Relaxed structures from a DFT study of interstitial B at the metastable form of the coincidence interface of C54 TiSi2(001) with N-terminated TiN(111)

They can include metastable forms and reference structures, such as a clean host or a free molecule. Learned potentials proposed many of the starting structures, and made any amorphous part.

A slab (BN76Si80Ti97, net moment 1.1 μB), relaxed in r2SCAN with the first 59 atoms held:
254
Lattice="11.873 4.1324 0 2.3153 12.3972 0 0 0 33.23" pbc="T T F"
Ti 6.681 12.847 12.448
Ti 1.513 0.639 12.522
Ti 5.979 2.877 12.541
Ti 7.616 5.262 12.514
Ti 4.733 5.464 12.549
Ti 12.098 7.407 12.549
Ti 9.21 7.651 12.517
Ti 6.356 7.856 12.505
Ti 3.435 8.077 12.505
Ti 7.928 10.238 12.548
Ti 5.11 10.427 12.481
Ti 3.102 3.053 12.57
Ti 10.534 5.026 12.566
Ti 1.791 5.681 12.616
Ti 10.799 10.035 12.579
Ti 2.23 10.663 12.608
Ti 12.423 12.433 12.615
Ti 9.538 12.677 12.582
Ti 11.206 15.053 12.567
N 4.486 2.087 13.59
N 1.609 2.26 13.645
N 10.602 6.675 13.614
N 7.726 6.929 13.596
N 1.984 7.333 13.628
N 6.113 4.529 13.705
N 6.452 9.472 13.668
N 5.291 12.108 13.702
N 9.004 4.4 13.827
N 9.258 9.31 13.815
N 3.703 9.65 13.781
N 10.833 11.763 13.75
N 7.948 11.984 13.769
N 2.391 12.278 13.806
N 9.711 14.342 13.759
N 12.093 9.033 13.856
N 12.606 14.183 13.867
N 3.217 4.712 14.22
N 4.814 7.095 14.188
Si 4.128 8.533 15.147
Ti 4.155 11.219 15.131
Si 6.618 12.36 15.052
Ti 9.077 11.016 15.167
Si 8.97 5.514 15.3
Ti 6.744 7.011 15.324
Ti 11.276 15.274 15.314
Si 1.839 1.852 15.378
Ti 4.311 2.91 15.352
Si 6.627 4.293 15.409
Si 4.253 5.746 15.351
Ti 11.431 7.12 15.373
Si 9.136 8.355 15.383
Si 6.536 9.832 15.397
Si 11.361 12.067 15.446
Si 13.204 13.62 15.448
Si 9.004 14.188 15.393
Si 11.645 4.557 15.455
Ti 1.834 7.019 15.526
Si 11.561 9.672 15.485
Si 1.997 4.238 15.583
N 4.492 2.131 6.512
N 1.606 2.35 6.52
N 8.991 4.295 6.523
N 6.107 4.516 6.523
N 3.222 4.738 6.53
N 10.604 6.695 6.522
N 7.722 6.906 6.512
N 4.834 7.121 6.518
N 1.954 7.342 6.543
N 12.217 9.093 6.538
N 9.342 9.304 6.518
N 6.456 9.517 6.503
N 3.566 9.732 6.517
N 10.96 11.694 6.539
N 8.079 11.915 6.509
N 5.188 12.133 6.5
N 2.306 12.348 6.519
N 12.568 14.083 6.536
N 9.697 14.304 6.526
Ti 2.987 1.401 7.331
Ti 11.981 5.747 7.349
Ti 9.1 5.964 7.343
Ti 6.218 6.186 7.342
Ti 7.836 8.576 7.332
Ti 4.951 8.792 7.333
Ti 9.45 10.969 7.347
Ti 6.569 11.188 7.317
Ti 3.688 11.401 7.332
Ti 8.185 13.583 7.337
Ti 7.484 3.576 7.351
Ti 4.6 3.794 7.351
Ti 1.721 4.011 7.361
Ti 3.334 6.402 7.363
Ti 10.717 8.356 7.354
Ti 2.071 9.008 7.37
Ti 12.329 10.752 7.383
Ti 11.067 13.358 7.368
Ti 12.682 15.75 7.355
N 1.493 0.676 8.874
N 5.998 2.849 8.876
N 3.106 3.077 8.881
N 10.495 5.024 8.887
N 7.62 5.236 8.879
N 4.72 5.457 8.894
N 1.838 5.677 8.906
N 12.101 7.426 8.885
N 9.222 7.636 8.881
N 6.335 7.842 8.867
N 3.453 8.063 8.886
N 10.834 10.031 8.911
N 7.962 10.245 8.867
N 5.07 10.464 8.858
N 2.19 10.673 8.89
N 12.447 12.419 8.912
N 9.579 12.639 8.892
N 6.693 12.863 8.865
N 11.199 15.027 8.9
Ti 4.495 2.157 10.019
Ti 1.605 2.348 10.043
Ti 9 4.295 10.035
Ti 10.61 6.686 10.038
Ti 7.711 6.892 10.024
Ti 4.83 7.116 10.024
Ti 9.339 9.3 10.03
Ti 6.451 9.513 10.016
Ti 3.571 9.724 10.036
Ti 8.079 11.912 10.008
Ti 5.183 12.124 9.986
Ti 9.697 14.315 10.037
Ti 6.108 4.52 10.07
Ti 3.227 4.74 10.069
Ti 1.956 7.326 10.096
Ti 12.222 9.088 10.064
Ti 10.96 11.697 10.091
Ti 2.311 12.333 10.059
Ti 12.584 14.076 10.069
N 6.578 11.177 11.229
N 2.993 1.411 11.26
N 7.504 3.575 11.299
N 4.599 3.806 11.309
N 1.727 4.014 11.32
N 12.001 5.738 11.29
N 9.12 5.966 11.294
N 6.207 6.178 11.291
N 3.331 6.391 11.328
N 10.719 8.375 11.299
N 7.827 8.576 11.267
N 4.96 8.772 11.256
N 2.069 9.005 11.328
N 9.433 10.984 11.322
N 3.706 11.385 11.295
N 11.064 13.375 11.332
N 8.193 13.594 11.264
N 12.706 15.745 11.328
N 12.322 10.753 11.353
Ti 3.023 9.064 17.389
Ti 7.815 9.075 17.431
Si 7.786 11.815 17.407
Ti 10.166 13.199 17.428
Ti 5.476 13.254 17.376
Si 7.792 3.544 17.539
Ti 5.462 4.996 17.486
Ti 10.215 4.958 17.462
Si 5.424 7.718 17.493
Si 10.205 10.427 17.53
Si 5.449 10.573 17.47
Si 3.005 11.786 17.467
Si 12.57 14.675 17.521
Si 0.789 2.275 17.622
Si 5.504 2.252 17.571
Si 3.117 3.59 17.602
Si 3.148 6.331 17.57
Si 7.913 6.382 17.553
Si 10.187 7.663 17.58
Ti 12.629 9.088 17.652
Si 12.508 11.758 17.694
Si 10.167 3.588 19.637
Si 5.505 6.382 19.649
Si 3.034 7.726 19.639
Si 7.805 7.71 19.636
Ti 5.443 9.114 19.603
Si 3.111 10.471 19.596
Si 7.853 10.495 19.569
Si 10.169 11.814 19.621
Si 5.388 11.855 19.578
Ti 7.793 13.21 19.625
Si 10.214 14.594 19.63
Ti 0.719 0.798 19.651
Si 3.129 2.191 19.659
Si 5.421 3.57 19.655
Ti 3.099 4.971 19.719
Ti 7.832 4.953 19.664
Si 10.25 6.338 19.66
Ti 10.217 9.079 19.693
Ti 12.563 13.245 19.677
Si 0.701 3.543 19.75
Si 12.615 10.481 19.761
Si 4.206 9.767 21.736
Ti 6.612 11.148 21.707
Si 9.011 12.527 21.736
Ti 13.752 15.303 21.717
Si 4.297 1.511 21.82
Ti 6.69 2.922 21.753
Si 9.091 4.288 21.762
Si 6.59 5.619 21.797
Si 11.387 5.659 21.806
Ti 4.24 7.012 21.777
Ti 9.026 7.04 21.776
Si 1.903 8.415 21.843
Si 6.661 8.425 21.767
Si 8.954 9.785 21.755
Ti 11.358 11.16 21.833
Si 4.291 12.54 21.752
Si 11.342 13.871 21.813
Ti 1.933 2.877 21.853
Si 4.313 4.249 21.87
Si 1.871 5.651 21.852
Si 11.388 8.441 21.89
Si 11.445 4.27 23.845
Si 4.404 8.399 23.844
Si 6.579 12.425 23.829
Si 9.022 13.901 23.777
Si 1.744 4.348 23.939
Si 9.021 5.595 23.907
Si 4.373 5.665 23.896
Ti 6.662 7.009 23.942
Si 8.784 8.526 23.87
Ti 4.234 11.153 23.915
Ti 8.967 11.159 23.912
Si 13.61 14.026 23.868
Ti 11.355 15.303 23.935
Si 1.895 1.352 23.977
Si 6.758 4.282 24.035
Ti 1.927 7.046 24.04
Ti 11.327 7.066 24.023
Si 6.594 9.767 23.95
Si 11.523 9.771 24.019
Si 11.463 12.485 24.012
Ti 4.245 2.881 24.099
B 7.88 13.025 25.24
Si 3.163 9.296 25.709
Si 10.007 9.273 25.746
Si 2.974 5.288 25.837
Si 8.807 7.009 25.849
Si 9.873 12.64 25.799
Si 1.717 2.823 25.904
Ti 10.565 5.168 25.947
Ti 5.75 13.271 26.023
Ti 12.193 13.961 26.007
Ti 6.394 2.565 26.118
Ti 5.643 5.251 26.067
Si 5.314 7.894 26.094
Si 5.5 10.442 26.06
Si 8.438 3.962 26.323
Si 4.071 3.291 26.78

A slab (BN76Si80Ti97, net moment 0.6 μB), relaxed in r2SCAN with the first 59 atoms held:
254
Lattice="11.873 4.1324 0 2.3153 12.3972 0 0 0 33.23" pbc="T T F"
Ti 6.681 12.847 12.448
Ti 1.513 0.639 12.522
Ti 5.979 2.877 12.541
Ti 7.616 5.262 12.514
Ti 4.733 5.464 12.549
Ti 12.098 7.407 12.549
Ti 9.21 7.651 12.517
Ti 6.356 7.856 12.505
Ti 3.435 8.077 12.505
Ti 7.928 10.238 12.548
Ti 5.11 10.427 12.481
Ti 3.102 3.053 12.57
Ti 10.534 5.026 12.566
Ti 1.791 5.681 12.616
Ti 10.799 10.035 12.579
Ti 2.23 10.663 12.608
Ti 12.423 12.433 12.615
Ti 9.538 12.677 12.582
Ti 11.206 15.053 12.567
N 4.486 2.087 13.59
N 1.609 2.26 13.645
N 10.602 6.675 13.614
N 7.726 6.929 13.596
N 1.984 7.333 13.628
N 6.113 4.529 13.705
N 6.452 9.472 13.668
N 5.291 12.108 13.702
N 9.004 4.4 13.827
N 9.258 9.31 13.815
N 3.703 9.65 13.781
N 10.833 11.763 13.75
N 7.948 11.984 13.769
N 2.391 12.278 13.806
N 9.711 14.342 13.759
N 12.093 9.033 13.856
N 12.606 14.183 13.867
N 3.217 4.712 14.22
N 4.814 7.095 14.188
Si 4.128 8.533 15.147
Ti 4.155 11.219 15.131
Si 6.618 12.36 15.052
Ti 9.077 11.016 15.167
Si 8.97 5.514 15.3
Ti 6.744 7.011 15.324
Ti 11.276 15.274 15.314
Si 1.839 1.852 15.378
Ti 4.311 2.91 15.352
Si 6.627 4.293 15.409
Si 4.253 5.746 15.351
Ti 11.431 7.12 15.373
Si 9.136 8.355 15.383
Si 6.536 9.832 15.397
Si 11.361 12.067 15.446
Si 13.204 13.62 15.448
Si 9.004 14.188 15.393
Si 11.645 4.557 15.455
Ti 1.834 7.019 15.526
Si 11.561 9.672 15.485
Si 1.997 4.238 15.583
N 4.492 2.131 6.512
N 1.606 2.35 6.52
N 8.991 4.295 6.523
N 6.107 4.516 6.523
N 3.222 4.738 6.53
N 10.604 6.695 6.522
N 7.722 6.906 6.512
N 4.834 7.121 6.518
N 1.954 7.342 6.543
N 12.217 9.093 6.538
N 9.342 9.304 6.518
N 6.456 9.517 6.503
N 3.566 9.732 6.517
N 10.96 11.694 6.539
N 8.079 11.915 6.509
N 5.188 12.133 6.5
N 2.307 12.348 6.519
N 12.568 14.083 6.536
N 9.697 14.304 6.526
Ti 2.987 1.401 7.331
Ti 11.981 5.747 7.349
Ti 9.1 5.964 7.343
Ti 6.218 6.186 7.342
Ti 7.836 8.576 7.332
Ti 4.951 8.792 7.333
Ti 9.45 10.969 7.347
Ti 6.569 11.188 7.317
Ti 3.688 11.401 7.332
Ti 8.185 13.583 7.337
Ti 7.484 3.576 7.351
Ti 4.6 3.795 7.351
Ti 1.721 4.011 7.361
Ti 3.334 6.402 7.363
Ti 10.717 8.356 7.354
Ti 2.071 9.008 7.37
Ti 12.329 10.752 7.383
Ti 11.067 13.358 7.368
Ti 12.682 15.75 7.355
N 1.493 0.676 8.874
N 5.998 2.849 8.876
N 3.105 3.077 8.881
N 10.494 5.024 8.886
N 7.62 5.236 8.879
N 4.721 5.457 8.894
N 1.838 5.677 8.906
N 12.101 7.426 8.885
N 9.222 7.636 8.881
N 6.335 7.842 8.867
N 3.452 8.063 8.886
N 10.834 10.031 8.911
N 7.962 10.245 8.867
N 5.07 10.464 8.858
N 2.19 10.673 8.89
N 12.447 12.419 8.912
N 9.58 12.639 8.891
N 6.693 12.862 8.865
N 11.199 15.027 8.9
Ti 4.495 2.157 10.019
Ti 1.605 2.348 10.043
Ti 9 4.295 10.035
Ti 10.61 6.686 10.038
Ti 7.712 6.892 10.024
Ti 4.83 7.116 10.024
Ti 9.339 9.3 10.031
Ti 6.451 9.513 10.016
Ti 3.571 9.724 10.036
Ti 8.079 11.912 10.008
Ti 5.183 12.125 9.986
Ti 9.697 14.315 10.037
Ti 6.108 4.52 10.07
Ti 3.228 4.74 10.069
Ti 1.956 7.326 10.095
Ti 12.222 9.088 10.064
Ti 10.96 11.697 10.091
Ti 2.312 12.333 10.06
Ti 12.584 14.076 10.069
N 6.578 11.177 11.228
N 2.993 1.411 11.26
N 7.504 3.576 11.299
N 4.599 3.806 11.309
N 1.728 4.014 11.32
N 12.001 5.738 11.29
N 9.12 5.966 11.294
N 6.206 6.177 11.291
N 3.331 6.391 11.327
N 10.719 8.376 11.299
N 7.827 8.576 11.267
N 4.96 8.772 11.255
N 2.069 9.005 11.328
N 9.433 10.984 11.323
N 3.706 11.385 11.295
N 11.064 13.375 11.332
N 8.193 13.595 11.264
N 12.706 15.745 11.328
N 12.322 10.753 11.353
Ti 3.023 9.064 17.379
Ti 7.816 9.075 17.427
Si 7.786 11.814 17.413
Ti 10.164 13.2 17.441
Ti 5.477 13.252 17.372
Si 7.785 3.541 17.548
Ti 5.462 4.987 17.49
Ti 10.213 4.957 17.457
Si 7.913 6.377 17.546
Si 5.425 7.719 17.486
Si 10.207 10.435 17.542
Si 5.453 10.574 17.467
Si 3.003 11.781 17.458
Si 12.567 14.671 17.522
Si 0.788 2.277 17.619
Si 5.508 2.251 17.583
Si 3.119 3.59 17.597
Si 3.147 6.322 17.56
Si 10.188 7.676 17.577
Ti 12.63 9.091 17.654
Si 12.509 11.764 17.701
Ti 0.727 0.787 19.636
Si 3.128 2.187 19.642
Si 10.163 3.589 19.625
Si 10.243 6.336 19.634
Si 5.519 6.381 19.635
Si 3.051 7.723 19.607
Si 7.822 7.708 19.621
Ti 5.446 9.116 19.601
Si 3.107 10.47 19.578
Si 7.87 10.493 19.572
Si 10.155 11.814 19.646
Si 5.385 11.855 19.578
Ti 7.808 13.201 19.641
Si 0.703 3.546 19.747
Si 5.446 3.563 19.684
Ti 3.106 4.972 19.71
Ti 7.842 4.958 19.668
Ti 10.22 9.081 19.707
Ti 12.544 13.252 19.688
Si 10.201 14.605 19.668
Si 12.6 10.484 19.769
Si 11.406 5.707 21.744
Ti 4.26 7.027 21.747
Si 6.662 8.386 21.73
Ti 6.595 11.124 21.692
Ti 13.744 15.285 21.686
Si 4.268 1.533 21.77
Ti 1.951 2.886 21.836
Ti 6.673 2.885 21.839
Si 9.09 4.269 21.76
Si 6.606 5.622 21.811
Si 1.883 5.667 21.85
Ti 9.051 7.037 21.762
Si 1.943 8.364 21.756
Si 4.206 9.794 21.752
Si 8.95 9.775 21.794
Si 4.278 12.539 21.785
Si 9.036 12.543 21.806
Si 4.325 4.282 21.855
Si 11.422 8.456 21.897
Ti 11.349 11.163 21.864
Si 11.292 13.868 21.868
Si 11.602 4.327 23.734
Si 4.27 8.433 23.771
Si 6.75 9.719 23.838
Si 6.561 12.428 23.759
Si 13.551 13.876 23.759
Si 1.76 4.356 23.913
Si 9.112 5.607 23.891
Si 4.4 5.718 23.888
Si 8.901 8.429 23.871
Si 8.599 13.732 23.942
Si 1.937 1.411 23.993
Si 6.87 4.398 23.997
Ti 6.672 7.059 23.97
Ti 11.38 7.053 24.013
Ti 4.251 11.141 24.031
Ti 8.947 11.095 24.03
Ti 11.461 15.362 23.971
Ti 4.19 2.977 24.057
Ti 1.955 7.094 24.051
Si 11.547 9.774 24.067
Si 11.507 12.433 24.084
B 2.09 11.12 25.305
Si 3.036 9.235 25.722
Si 9.915 12.869 25.736
Si 2.996 5.269 25.81
Si 5.525 8.812 25.816
Si 10.062 9.109 25.778
Si 1.847 2.915 25.943
Ti 10.769 4.877 25.924
Si 8.933 6.85 25.931
Si 6.568 10.974 25.89
Ti 5.956 13.426 25.909
Ti 6.532 2.767 25.986
Ti 5.726 5.311 26.007
Ti 12.274 14.041 26.067
Si 8.566 4 26.476
Si 4.224 3.37 26.751

A slab (BN76Si80Ti97), relaxed in r2SCAN with the first 59 atoms held:
254
Lattice="11.873 4.1324 0 2.3153 12.3972 0 0 0 33.23" pbc="T T F"
Ti 6.681 12.847 12.448
Ti 1.513 0.639 12.522
Ti 5.979 2.877 12.541
Ti 7.616 5.262 12.514
Ti 4.733 5.464 12.549
Ti 12.098 7.407 12.549
Ti 9.21 7.651 12.517
Ti 6.356 7.856 12.505
Ti 3.435 8.077 12.505
Ti 7.928 10.238 12.548
Ti 5.11 10.427 12.481
Ti 3.102 3.053 12.57
Ti 10.534 5.026 12.566
Ti 1.791 5.681 12.616
Ti 10.799 10.035 12.579
Ti 2.23 10.663 12.608
Ti 12.423 12.433 12.615
Ti 9.538 12.677 12.582
Ti 11.206 15.053 12.567
N 4.486 2.087 13.59
N 1.609 2.26 13.645
N 10.602 6.675 13.614
N 7.726 6.929 13.596
N 1.984 7.333 13.628
N 6.113 4.529 13.705
N 6.452 9.472 13.668
N 5.291 12.108 13.702
N 9.004 4.4 13.827
N 9.258 9.31 13.815
N 3.703 9.65 13.781
N 10.833 11.763 13.75
N 7.948 11.984 13.769
N 2.391 12.278 13.806
N 9.711 14.342 13.759
N 12.093 9.033 13.856
N 12.606 14.183 13.867
N 3.217 4.712 14.22
N 4.814 7.095 14.188
Si 4.128 8.533 15.147
Ti 4.155 11.219 15.131
Si 6.618 12.36 15.052
Ti 9.077 11.016 15.167
Si 8.97 5.514 15.3
Ti 6.744 7.011 15.324
Ti 11.276 15.274 15.314
Si 1.839 1.852 15.378
Ti 4.311 2.91 15.352
Si 6.627 4.293 15.409
Si 4.253 5.746 15.351
Ti 11.431 7.12 15.373
Si 9.136 8.355 15.383
Si 6.536 9.832 15.397
Si 11.361 12.067 15.446
Si 13.204 13.62 15.448
Si 9.004 14.188 15.393
Si 11.645 4.557 15.455
Ti 1.834 7.019 15.526
Si 11.561 9.672 15.485
Si 1.997 4.238 15.583
N 4.492 2.131 6.512
N 1.606 2.35 6.519
N 8.991 4.295 6.523
N 6.107 4.516 6.523
N 3.222 4.738 6.53
N 10.604 6.695 6.522
N 7.722 6.906 6.512
N 4.834 7.121 6.518
N 1.954 7.342 6.543
N 12.217 9.093 6.538
N 9.342 9.304 6.518
N 6.456 9.517 6.503
N 3.566 9.732 6.517
N 10.96 11.694 6.539
N 8.079 11.915 6.509
N 5.188 12.133 6.5
N 2.307 12.348 6.519
N 12.568 14.083 6.536
N 9.697 14.304 6.526
Ti 2.987 1.401 7.331
Ti 11.981 5.747 7.349
Ti 9.1 5.964 7.343
Ti 6.218 6.186 7.342
Ti 7.836 8.576 7.332
Ti 4.951 8.792 7.333
Ti 9.45 10.969 7.347
Ti 6.57 11.188 7.317
Ti 3.688 11.401 7.332
Ti 8.185 13.583 7.337
Ti 7.484 3.575 7.351
Ti 4.6 3.795 7.351
Ti 1.721 4.011 7.361
Ti 3.334 6.402 7.363
Ti 10.717 8.356 7.354
Ti 2.071 9.008 7.37
Ti 12.329 10.752 7.383
Ti 11.067 13.358 7.368
Ti 12.682 15.75 7.355
N 1.493 0.676 8.874
N 5.998 2.849 8.875
N 3.106 3.077 8.881
N 10.495 5.024 8.886
N 7.62 5.236 8.879
N 4.721 5.457 8.894
N 1.838 5.677 8.906
N 12.101 7.426 8.885
N 9.222 7.636 8.881
N 6.335 7.842 8.867
N 3.453 8.063 8.886
N 10.834 10.031 8.91
N 7.962 10.245 8.867
N 5.07 10.464 8.858
N 2.19 10.673 8.89
N 12.447 12.419 8.912
N 9.579 12.639 8.891
N 6.693 12.863 8.865
N 11.199 15.027 8.9
Ti 4.495 2.157 10.019
Ti 1.605 2.349 10.043
Ti 9 4.295 10.035
Ti 10.61 6.686 10.037
Ti 7.712 6.892 10.023
Ti 4.83 7.116 10.024
Ti 9.339 9.3 10.031
Ti 6.451 9.513 10.016
Ti 3.571 9.724 10.036
Ti 8.079 11.912 10.008
Ti 5.182 12.124 9.985
Ti 9.697 14.315 10.037
Ti 6.108 4.52 10.07
Ti 3.228 4.74 10.069
Ti 1.956 7.326 10.096
Ti 12.222 9.089 10.064
Ti 10.96 11.697 10.091
Ti 2.311 12.333 10.059
Ti 12.584 14.076 10.069
N 6.578 11.177 11.228
N 2.993 1.411 11.26
N 7.504 3.576 11.299
N 4.599 3.806 11.309
N 1.728 4.014 11.32
N 12.001 5.738 11.29
N 9.12 5.966 11.294
N 6.206 6.177 11.291
N 3.331 6.391 11.328
N 10.719 8.375 11.299
N 7.827 8.576 11.267
N 4.96 8.772 11.255
N 2.068 9.005 11.328
N 9.433 10.984 11.322
N 3.706 11.385 11.295
N 11.063 13.375 11.332
N 8.193 13.594 11.264
N 12.706 15.745 11.328
N 12.323 10.753 11.353
Ti 3.024 9.069 17.387
Ti 7.818 9.072 17.416
Si 7.785 11.82 17.401
Ti 10.164 13.201 17.445
Ti 5.476 13.254 17.371
Ti 10.213 4.946 17.463
Ti 5.459 4.987 17.485
Si 7.91 6.356 17.533
Si 5.427 7.719 17.482
Si 10.21 10.439 17.534
Si 5.447 10.577 17.461
Si 2.993 11.778 17.474
Si 12.572 14.665 17.539
Si 5.508 2.249 17.581
Si 0.787 2.268 17.62
Si 7.784 3.536 17.552
Si 3.118 3.593 17.596
Si 3.147 6.338 17.566
Si 10.188 7.66 17.572
Ti 12.628 9.091 17.653
Si 12.512 11.777 17.704
Si 7.872 10.497 19.533
Si 3.125 2.19 19.646
Si 10.281 6.322 19.634
Si 5.5 6.38 19.623
Si 3.014 7.74 19.631
Si 7.83 7.701 19.579
Ti 5.435 9.12 19.586
Si 3.115 10.474 19.626
Si 5.374 11.853 19.572
Ti 7.81 13.201 19.637
Ti 0.732 0.787 19.66
Si 0.711 3.538 19.742
Si 5.441 3.564 19.673
Si 10.168 3.578 19.664
Ti 3.101 4.981 19.707
Ti 7.854 4.95 19.674
Ti 10.22 9.08 19.688
Si 10.152 11.816 19.653
Ti 12.542 13.252 19.719
Si 10.213 14.606 19.678
Si 12.596 10.489 19.763
Ti 4.248 7.047 21.74
Ti 9.033 7.008 21.706
Si 6.694 8.391 21.657
Ti 6.626 11.121 21.651
Si 4.264 1.521 21.76
Ti 6.65 2.882 21.836
Si 9.064 4.245 21.827
Si 4.307 4.286 21.833
Si 6.606 5.63 21.766
Si 11.412 5.625 21.798
Si 1.881 5.692 21.842
Si 11.418 8.463 21.849
Si 4.211 9.739 21.798
Si 8.958 9.806 21.767
Si 4.302 12.496 21.793
Si 9.036 12.555 21.828
Ti 13.751 15.299 21.764
Ti 1.936 2.862 21.853
Si 1.908 8.432 21.867
Ti 11.345 11.165 21.861
Si 11.294 13.885 21.908
Si 9.115 8.374 23.705
Si 6.445 9.671 23.729
Si 6.624 12.376 23.708
Si 4.334 5.724 23.83
Si 9.194 5.686 23.847
Si 11.565 4.322 23.899
Si 1.753 4.361 23.885
Ti 6.704 7.082 23.859
Ti 11.425 7.068 23.92
Si 13.63 14.051 23.91
Ti 4.226 2.992 24.031
Si 6.697 4.412 23.953
Si 4.412 8.318 23.969
Ti 4.323 11.093 24.046
Ti 8.938 11.075 24.042
Si 11.511 12.425 24.039
Si 8.624 13.799 23.994
Si 1.997 1.338 24.075
Ti 1.95 7.065 24.07
Si 11.465 9.778 24.082
Ti 11.386 15.342 24.091
B 7.844 9.021 25.226
Si 3.081 9.156 25.667
Si 9.914 12.875 25.737
Si 2.948 5.113 25.808
Si 10.1 8.726 25.793
Si 6.74 10.824 25.8
Ti 10.618 5.394 25.903
Ti 6.373 13.396 25.876
Si 2.03 2.821 26.014
Si 8.046 5.339 26
Ti 5.532 5.516 25.983
Ti 6.829 2.941 26.061
Ti 12.387 13.611 26.069
Si 6.853 7.633 26.383
Si 4.432 3.329 26.747
Si 9.266 3.471 26.794
